Computed values

DFT-r2SCAN gives MoPrN₂ (Pnma) an atomic volume of 13.5 Å³/atom. DFT-r2SCAN predicts that SrC₂O₂N₂ (Cc) has an atomic volume of 12.2 Å³/atom. DFT-r2SCAN predicts that GaAu₆Li₂ (P4₂/mnm) has a magnetization M of 0.00 μB/atom. r2SCAN, from the optical spectrum gives Ir₇Y₄Ge₆ (Im3̄m) a plasma frequency of the Drude term of 2.52 eV.